DFT results

compound  space group  system  method  result  expt.
ilmenite sodium metaniobate  -  -  GGA-PBEsol  mass density 4.25 g/cm3; energy relative to competing phases -46 meV/atom  NaNbO3 (natroniobite): density 4.4 g/cm³ (natural mineral, specific gravity)
beryllium monoxide  No. 216  -  r²SCAN  mass density 3.04 g/cm3; cohesive energy per atom 6.29 eV/atom  BeO (P63mc): cohesive energy 1172 kJ/mol (heats of formation); BeO (wurtzite, P63mc): density 3.01 g/cm³ (X-ray density)
Cu2Mo2O5  No. 2  -  r²SCAN  mass density 6.36 g/cm3; energy relative to competing phases 81 meV/atom; cohesive energy per atom 5.26 eV/atom; total DOS at the Fermi energy 0.24 per eV per atom  -
Ca2Cu2Te3  No. 2  spin-unpolarized  r²SCAN  mass density 5.17 g/cm3; cohesive energy per atom 3.79 eV/atom; total DOS at the Fermi energy 0.049 per eV per atom  -